First-principles data

The (111) surface of Au3Cu in Pm-3m (9.2 Å film) was studied in SCAN, where its N(E) within ~0.2 eV of E_F equals 0.229 states/eV per atom.

Within PBEsol, the (100) facet of IrPtGeSi in No. 31 (7.2 Å film) is found to have a N(E) within ~0.2 eV of E_F of 0.506 states/eV per atom.

Within rVV10, the (110) facet of HfZrN2 in No. 123 (9.0 Å film) is found to have a N(E) within ~0.2 eV of E_F of 0.440 states/eV per atom.

A two-dimensional structure of VCr2Se2Te4 in No. 12 (2 layers) was studied in rVV10, where its N(E) within ~0.2 eV of E_F equals 0.539 states/eV per atom, its spin polarization near E_F equals 45.44 % and its maximum local spin moment equals 2.508 μ_B.

Within PBEsol, the (110) facet of Ga2Cu in No. 225 (4.1 Å film) is found to have a N(E) within ~0.2 eV of E_F of 0.393 states/eV per atom.

Within PBEsol, a (10-11)-oriented slab of TiO (about 7 Å thick, with S for the outermost O) is found to have a N(E) within ~0.2 eV of E_F of 0.697 states/eV per atom.

Within PBEsol, Fe in No. 225 (remark: doubtful) is found to have a N(E) within ~0.2 eV of E_F of 1.603 states/eV per atom and a Fermi-surface average of v_F of 3.780 10⁵ m/s.

Within PBEsol, the (110) facet of TiHfCN in No. 123 (8.9 Å film) is found to have a N(E) within ~0.2 eV of E_F of 0.256 states/eV per atom.